Simulation summary

When Ta3W2Ru5 (space group P2/m) (+1% biaxial strain in the (001) plane) is calculated with DFT (PBEsol), the DOS within ~0.2 eV of EF is 0.607 states/eV per atom.

When KAgPdBr4 (space group Pmmm, #47) is calculated with DFT (PBE), the calculated Eg (direct) is 0.976 eV.

We ran r2SCAN+D3(BJ) on InPS2Te2 (space group C2) and found that its directionally averaged hole effective mass (harmonic mean) is 0.645 m_0.

Measurements on unstrained BaTiO3 (P4mm) find a = 3.99 Å and a density of 6 g/cm³ (300 K). When tetragonal barium titanate (space group P4mm, #99) (uniaxial [110] strain of +1.2%) is calculated with DFT (PBEsol), the lattice parameter along the a axis is 3.990 Å, the length of lattice vector c is 4.041 Å, the density is 6.020 g/cm^3, the mean NN distance is 2.096 Å, the min. Ba–1NN distance is 2.792 Å and the first-shell Ba bond distance (max.) is 2.888 Å.

Experimentally, unstrained Pd0.5Co0.5 (alloy) has a band gap of 0 eV (metallic, no gap). When CoPd (space group P3m1, #156) (uniaxial [0001] strain of -1.2%) is calculated with DFT (PBE), the calculated E_gap is 0.0 eV.

When CoNiCu (space group I4mm, #107) (uniaxial [110] strain of -0.5%) is calculated with DFT (PBEsol), the calculated E_gap is 0.0 eV.

We ran DFT (PBEsol) on HfWSiPd (space group Pmmm, #47) (remark: doubtful: it includes the strain energy of another functional's geometry) and found that its ΔHf is -0.3 eV atom⁻¹.

When a sheet of AsI3 is calculated with DFT (PBE), the me* is 0.47 m_0.